Simulation summary

Within GGA-PBEsol, MgS (F-43m) is found to have a bulk elastic modulus of 58 GPa. Experiment gives MgS (Fm-3m) a bulk modulus of 78.9 GPa. Within GGA-PBEsol, AgCdHgAlTe<sub>4</sub> (I-4) is found to have a bulk elastic modulus of 45 GPa. Mg<sub>5</sub>CdSSe<sub>5</sub> (P31m) was studied in GGA-PBEsol, where its bulk elastic modulus equals 50 GPa. Within MACE-MPA-0 (machine-learned potential), Ir5Pt (Cmmm) is found to have a bulk elastic modulus of 396 GPa.